OFR2 gives Fe3ZnC (space group Pm-3m, cubic) a net magnetization of 0.82 μ_B/atom.